Simulation summary

| Crystal | Symmetry | Case | Functional | Remark | Result | experiment |
|---|---|---|---|---|---|---|
| BiCuS2 | #156 | - | rev-vdW-DF2 | - | density 5.980 g/cm3; mean nearest-neighbor separation 2.412 Å; lattice constant a 3.887 Å; cell length c 7.144 Å; avg. NN distance at the Cu site (4 neighbors) 2.292 Å | BiCuS2 (emplectite, Pnma): density = 6.38 g/cm³ |
| MgGeN2 | R3m | -0.8% biaxial strain in the (0001) plane | DFT-r2SCAN | - | E_strain 1.892 meV per atom; ⟨σ∥⟩ (tension positive) -2.957 GPa | - |
| WHfLi2O6 | #146 | - | HSE06@PBE | - | theoretical energy band gap 4.87 eV | - |
| Al5In2 | #12 | -0.5% isotropic strain within the (100) plane | DFT (LDA) | - | density of electronic states g(E) within roughly 0.2 eV on either side of the Fermi level 0.403 states/eV per atom; E_strain 0.223 meV per atom; ⟨σ∥⟩ (tension positive) -0.259 GPa | - |
| Al4PtCo2Ru | #65 | -1.5% isotropic strain within the (001) plane | DFT-PBEsol | - | density of electronic states g(E) within roughly 0.2 eV on either side of the Fermi level 0.319 states/eV per atom; E_strain 5.487 meV per atom; ⟨σ∥⟩ (tension positive) -4.825 GPa | - |
| HgAuNi6 | #187 | - | PET-OMat-S (machine-learned potential) | - | K0 168 GPa | - |
| Rb4Au7Sn2 | R-3m | +0.75% uniaxial strain along [0001] | DFT-r2SCAN | - | strain averaged over the two transverse directions -0.288 % | - |
| GaBaLiF6 | #163 | - | HSE06@PBE | - | theoretical energy band gap 8.35 eV | - |
| CoFeMg8O10 | #8 | - | DFT-r2SCAN | - | magnetic moment 0.35 Bohr magnetons per atom | - |
| Ni3CoSiGe3 | #6 | - | MACE-MPA-0 (machine-learned potential) | - | minimum optical phonon frequency ω_min at the Γ point (imaginary modes negative) 109.7 1/cm | - |
| NbHfC2 | #227 | - | DFT-r2SCAN | - | density of electronic states g(E) within roughly 0.4 eV on either side of the Fermi level 0.287 states/eV per atom | - |
| Sn2PbCaO6 | #25 | - | DFT-PBE | - | V/N 13.9 Å3/atom | - |
| Au3AsS3 | #161 | - | SevenNet-0 (machine-learned potential) | - | formation enthalpy -0.05 eV atom⁻¹ | - |
| Cu3Au-type AuAg3 | - | - | DFT-r2SCAN | doubtful | average vF 11.34 10⁵ m/s | - |
| AuLiO | #70 | - | PBE+D3(BJ) | - | electron effective mass 0.11 m_e | - |
| NbHf3S8 | #10 | uniaxial [010] strain of +3% | r²SCAN+D3(BJ) | - | E_strain 8.305 meV per atom; stress along the uniaxial loading direction (positive for tension) 4.097 GPa | - |
| ZrMoN2 | P-6m2 | +2% biaxial strain in the (10-10) plane, other dimensions held | DFT-r2SCAN | - | theoretical energy band gap 0.00 eV | - |
| Mn9PtFe2 | #123 | - | DFT (LDA) | - | theoretical energy band gap 0.00 eV | - |
| BAlN2 | #115 | -1.5% isotropic strain within the (001) plane | PBE+D3(BJ) | doubtful | hole conductivity effective mass (directional harmonic mean) 0.727 m_e | - |
| BAlNP | #160 | biaxially strained by +2% in the (0001) plane, cell otherwise fixed | DFT-r2SCAN | - | theoretical lowest direct bandgap 1.962 eV | - |
| Ru2CaBaO6 | #121 | - | SCAN | - | density of electronic states g(E) within roughly 0.2 eV on either side of the Fermi level 1.056 states/eV per atom; maximum spin magnetic moment on a single atom 0.000 μ_B | - |
| HfCaH6 | #166 | - | AM05 | - | density of electronic states g(E) within roughly 0.2 eV on either side of the Fermi level 0.054 states/eV per atom | - |
| wurtzite SiGe | P63mc | - | DFT (LDA) | - | V/N 20.6 Å3/atom | - |
| CoTiLa2O6 | #225 | at p = 16 GPa | WC | - | magnetic moment 0.10 Bohr magnetons per atom | - |
| In3Cu | #221 | - | optB88-vdW | - | density of electronic states g(E) within roughly 0.2 eV on either side of the Fermi level 0.429 states/eV per atom; average vF 13.16 10⁵ m/s | - |
| CoVSi | #62 | - | DFT-PBE | - | density of electronic states g(E) within roughly 0.4 eV on either side of the Fermi level 0.789 states/eV per atom | - |
| Co7Si4 | #187 | - | rSCAN | - | magnetic moment 0.53 Bohr magnetons per atom | - |
| MoHfN2 | #164 | - | DFT-PBEsol | doubtful | density of electronic states g(E) within roughly 0.2 eV on either side of the Fermi level 0.280 states/eV per atom | - |
| tin carbide (SnC) | #186 | +1% isotropic strain within the (0001) plane | DFT-r2SCAN | - | lattice constant a 3.604 Å; cell length c 11.63 Å; density 6.636 g/cm3; mean nearest-neighbor separation 2.193 Å; minimum first-shell distance around Sn 2.190 Å; longest center-to-vertex distance in the Sn coordination polyhedron 2.201 Å | - |
| 3R-MoSSe | R3m | +3% uniaxial strain along [11-20] | HSE06@PBE | - | theoretical lowest direct bandgap 1.994 eV | - |
| KScHf2O6 | Amm2 | - | DFT-r2SCAN | - | longest center-to-vertex distance in the O coordination polyhedron 2.230 Å | - |
| RePdS4 | #10 | - | rev-vdW-DF2 | - | V/N 17.7 Å3/atom | - |